First-principles data

| Compound | System | Method | Remark | Lower limit of log10 of the uptake rate on Mo(110) over that on hydroxylated Si3N4 (150 °C) | Lower limit of log10 of the uptake rate on Mo(110) over that on hydroxylated Si3N4 (250 °C) | Lower limit of log10 of the uptake rate on Mo(110) over that on hydroxylated Si3N4 (350 °C) | Upper limit of log10 of the uptake rate on Mo(110) over that on hydroxylated Si3N4 (150 °C) | Upper limit of log10 of the uptake rate on Mo(110) over that on hydroxylated Si3N4 (250 °C) | Upper limit of log10 of the uptake rate on Mo(110) over that on hydroxylated Si3N4 (350 °C) |
|---|---|---|---|---|---|---|---|---|---|
| bare Mo(110) versus β-Si3N4(0001) with 6.0 OH and 6.0 NH per nm² | initial uptake of Mo(C6H6)2 with no inhibitor, precursor at 10 Pa | transition-state theory on rev-vdW-DF2//r2SCAN+rVV10 (no better than guessing on published processes) | this method missed its lab check on sticking probabilities; first steps on ideal surfaces, not a film's selectivity; the limits are for a further step that takes 1 s or no time; the slab has a lower form; this approach missed its lab check on selectivity; uptake on Mo(110) may be too high; uptake on hydroxylated Si3N4 may be too low | 15.5 | 13.3 | 11.8 | 17.8 | 17.8 | 17.7 |